Calculated properties

ScTi$_2$Si$_2$ [P4/mbm]; PET-MAD-S 1.6 (machine-learned potential); Hill-averaged shear modulus G$_H$: 89.49 GPa; polycrystalline Young's modulus (Hill): 213.1 GPa; C$_{11}$: 254.6 GPa; C$_{12}$: 44.98 GPa; C$_{13}$: 71.16 GPa; C$_{33}$: 162.5 GPa
LiCd2InTe4 [I-42m]; PET-MAD-S 1.6+D3(BJ) (machine-learned potential); Hill-averaged shear modulus G$_H$: 12.54 GPa; polycrystalline Young's modulus (Hill): 33.37 GPa; C$_{11}$: 41.97 GPa; C$_{12}$: 26.71 GPa; C$_{13}$: 28.79 GPa; C$_{33}$: 43.95 GPa
ordered PdIn$_{0.5}$Al$_{0.5}$ [P4/mmm]; MACE-MPA-0 (machine-learned potential); Hill-averaged shear modulus G$_H$: 34.33 GPa; polycrystalline Young's modulus (Hill): 94.02 GPa; C$_{11}$: 154.6 GPa; C$_{12}$: 106.8 GPa; C$_{13}$: 102.3 GPa; C$_{33}$: 149.4 GPa
SrAg2SnSi [I4mm]; PET-OMAD-S (machine-learned potential); Hill-averaged shear modulus G$_H$: 30.37 GPa; polycrystalline Young's modulus (Hill): 79.05 GPa; C$_{11}$: 109.4 GPa; C$_{12}$: 26.43 GPa; C$_{13}$: 56.91 GPa; C$_{33}$: 103.4 GPa
α-TiAu; PET-OMAD-S (machine-learned potential); Hill-averaged shear modulus G$_H$: 68.93 GPa; polycrystalline Young's modulus (Hill): 179.2 GPa; Poisson's ratio ν$_H$ in the Hill approximation: 0.300; polycrystalline longitudinal sound velocity: 4.413 km/s; S-wave velocity of the polycrystalline material: 2.358 km/s; Debye temperature Θ$_D$ from the average sound velocity: 308.6 K
MgCd$_2$Zn$_3$O$_6$ [P3m1]; PET-MAD-S 1.6 (machine-learned potential); Hill-averaged shear modulus G$_H$: 29.73 GPa; polycrystalline Young's modulus (Hill): 82.54 GPa; C$_{11}$: 161.4 GPa; C$_{12}$: 98.77 GPa; C$_{13}$: 97.33 GPa; C$_{33}$: 203.3 GPa
ordered CdSn$_{0.5}$Si$_{0.5}$As$_2$ [I$\bar{4}$]; DFT-PBEsol; Hill-averaged shear modulus G$_H$: 27.50 GPa; polycrystalline Young's modulus (Hill): 71.62 GPa; C$_{11}$: 86.67 GPa; C$_{12}$: 47.26 GPa; C$_{13}$: 48.97 GPa; C$_{33}$: 79.52 GPa
HfRh$_2$Fe [P4/mmm]; MACE-MPA-0 (machine-learned potential) (remark: not the ground state); Hill-averaged shear modulus G$_H$: 75.96 GPa; polycrystalline Young's modulus (Hill): 202.7 GPa; C$_{11}$: 270.6 GPa; C$_{12}$: 153.3 GPa; C$_{13}$: 181.8 GPa; C$_{33}$: 259.8 GPa
Ta$_4$V$_3$ [P6/mmm]; SevenNet-l3i5 (machine-learned potential); Hill-averaged shear modulus G$_H$: 36.44 GPa; polycrystalline Young's modulus (Hill): 102.4 GPa; C$_{11}$: 254.0 GPa; C$_{12}$: 192.7 GPa; C$_{13}$: 148.8 GPa; C$_{33}$: 188.0 GPa
ScGeSe$_3$ [R$\bar{3}$]; PET-OMAD-S+D3(BJ) (machine-learned potential); Hill-averaged shear modulus G$_H$: 31.01 GPa; polycrystalline Young's modulus (Hill): 74.43 GPa; C$_{11}$: 119.2 GPa; C$_{12}$: 21.17 GPa; C$_{13}$: 13.72 GPa; C$_{33}$: 59.19 GPa
Ni$_2$AuAg$_3$ [P4/mmm]; EAM (force field); Hill-averaged shear modulus G$_H$: 38.74 GPa; polycrystalline Young's modulus (Hill): 106.0 GPa; C$_{11}$: 201.3 GPa; C$_{12}$: 88.95 GPa; C$_{13}$: 120.5 GPa; C$_{33}$: 151.6 GPa
CaLaAsSe [R3m]; PET-OMAD-S (machine-learned potential); Hill-averaged shear modulus G$_H$: 25.36 GPa; polycrystalline Young's modulus (Hill): 65.18 GPa; C$_{11}$: 83.95 GPa; C$_{12}$: 33.19 GPa; C$_{13}$: 38.35 GPa; C$_{33}$: 68.89 GPa